Calculated properties

Task: estimate the HSE06 hybrid DFT result for an Ag2SiS3(100) slab (Cmc2_1, no. 36) (d_slab = 11.4 Å).
Answer: calculated smallest valence-to-conduction band gap at the same k-point 2.983 eV

Q: What does r2SCAN+SOC give for a neutral Nb_Mo center in NbW5Mo2 (I4/mmm, no. 139) (periodic cell with 32 atoms)?
A: The electronic DOS in a window of about ±0.4 eV centered on the Fermi energy is 0.397 states/eV per atom.

Q: What does DFT (PBEsol) give for V3Cu (Cmmm, no. 65)?
A: The lowest zone-centre optic mode frequency (negative when imaginary) is 94.47 cm-1.

Task: estimate the r2SCAN meta-GGA result for Ge substituting for Al (12-fold site) in Ti6Ni7Al16 (Fm-3m) (1 in 16).
Answer: substitutional energy 0.18 eV

Task: estimate the DFT (PBEsol) result for a neutral H_i center in SrAlSi2 (P-3m1, no. 164) (supercell size: 32 atoms, reference: pure elements).
Answer: ΔE_f -0.02 eV

Task: estimate the HSE06 hybrid DFT result for a neutral V_O center (site 2 of 4) in Sr3HfNb2O9 (P4/mmm, no. 123) (periodic cell with 30 atoms).
Answer: electronic DOS in a window of about ±0.4 eV centered on the Fermi energy 0.153 states/eV per atom

Q: What does rMS-RPBEl give for CeNi9Si2 (I4_1/amd, no. 141)?
A: The electronic DOS in a window of about ±0.4 eV centered on the Fermi energy is 1.127 states/eV per atom.

Task: estimate the r2SCAN meta-GGA result for a GdPdSb2(100) slab (P4/nmm, no. 129) (d_slab = 8.8 Å).
Answer: work function φ 3.98 eV